Simulation summary

Calculations on Rb₂UI₂Cl₄ (space group I4/mmm, no. 139) with r²SCAN+U yield an average Rb Bader charge of 0.89 e, an average U Bader charge of 2.30 e, an average I Bader charge of -0.65 e and an average Cl Bader charge of -0.69 e.

With r²SCAN+rVV10, we obtain for La3SbI3 (space group I4132) an average La Bader charge of 1.45 e, an average Sb Bader charge of -1.94 e and an average I Bader charge of -0.80 e.

Calculations on Ba₂PtBiN (space group P4/mmm, no. 123) with r²SCAN+rVV10 yield an average Ba Bader charge of 1.31 e, an average Pt Bader charge of -0.12 e, an average Bi Bader charge of -1.31 e and an average N Bader charge of -1.18 e.

With DFT-r2SCAN, we obtain for Pt₉AuSn₂ (space group P4/mmm, no. 123) an average Pt Bader charge of -0.29 e, an average Au Bader charge of 0.03 e and an average Sn Bader charge of 1.27 e.